Computed values

When the (010) surface plane of ordered Mg0.4Zn0.6S0.2Se0.8 [Cm, monoclinic] (4.0-Å-thick slab) is calculated with PET-OMat-S (machine-learned potential), the surface energy σ is 0.30 J m-2.
When a (10-10)-oriented slab of IrPt2 (around 12 Å thick, {211} surface in the parent cubic setting) is calculated with DFT (r2SCAN), the vacuum work function is 5.52 eV.
When the (11-20) surface plane of RbZnP [P63/mmc, hexagonal] (4.1-Å-thick slab) is calculated with HISS, the calculated lowest direct bandgap is 2.009 eV.
We ran PET-OMAD-S (machine-learned potential) on a neutral Se vacancy (site 2 of 7) in TaW3SSe7 [Pm] (24-atom cell, from the pure elements) (remark: doubtful: it includes the strain energy of another functional's geometry) and found that its energy of formation is 3.53 eV.
When the (11-20) surface plane of In5NP2Sb2 [R3m, rhombohedral] (8.4-Å-thick slab) is calculated with DFT (r2SCAN), the calculated band gap Eg is 0.70 eV.
We ran DFT (r2SCAN) on the Ga_Pb defect in RbPb2Br5 [Fmmm, orthorhombic] (1 in every 8 substituted) and found that its unit-cell parameter a is 12.06 Å, its cell parameter along the b axis is 11.95 Å, its lattice parameter c is 14.82 Å, its average nearest-neighbor distance at the 8-coordinate dopant site is 3.308 Å and its lattice volume change on a per-atom basis is 0.088 %.
When the Vac_Y^0 defect (next to 12 Pt and 4 Y) in CaY3Pt8 [P3m1, trigonal] (36-atom host supercell) is calculated with hybrid DFT (HSE06), the DOS within ~0.4 eV of EF is 0.443 states/eV per atom.
We ran DFT (r2SCAN) on the (010) surface plane of TaNb2Mo3 [Cmmm, orthorhombic] (4.6-Å-thick slab) and found that its nearest-neighbor distance averaged over all atoms is 2.626 Å, its film thickness (nucleus to nucleus) is 2.333 Å and its shortest interatomic contact is 2.497 Å.
When Sc6Al2PO11 [P1, triclinic] (near configuration) is calculated with r2SCAN+rVV10 (remark: doubtful: it includes the strain energy of another functional's geometry), the binding energy Eb of the defect pair (negative for attraction) is -3.529 eV.
When the (110) surface of RuPtNi2Al4 [P4mm] (10.6 Å film) is calculated with r2SCAN+rVV10, the vacuum work function is 4.89 eV.
When the (100) surface plane of ordered Ga0.8Al0.2Sb [I-4, tetragonal] (4.8-Å-thick slab) is calculated with DFT (r2SCAN), the ionization potential is 4.60 eV.
When a two-dimensional (2D) nanosheet of Sn2HfF8 is calculated with HISS, the EA is 1.29 eV.